Calculations on an In atom (neighbours O at 2.05, 2.14, 2.29 and 2.41 Å; nearest metal Ga at 3.03 Å; 2.38 Å from the defect) with the most spin in its sphere at an O vacancy holding one H (charge 0; as H on metal; the missing O was bonded to 2 In, 1 Ga and 1 Zn; nearest metals In at 1.6 Å, Ga at 2.3 Å, Zn at 2.3 Å, In at 2.4 Å and Ga at 3.4 Å) in amorphous InGaZnO4 quenched at 3 K/ps with HSE06 on r²SCAN geometries (remark: not checked against measurements; a learned potential made the glass; it may ionize in a larger cell; this method's Ga and In couplings were 30 to 70% too small in two measured radicals; the isotropic part lacks core polarization; this form is never the stable one in HSE06) yield a ¹¹⁵In hyperfine tensor average (Axx + Ayy + Azz)/3 of 7454 MHz, a ¹¹⁵In hyperfine interaction along the principal axis of weakest coupling of 7346 MHz, a ¹¹⁵In hyperfine coupling tensor principal component (intermediate in magnitude) of 7352 MHz and a ¹¹⁵In hyperfine interaction along the principal axis of strongest coupling of 7664 MHz.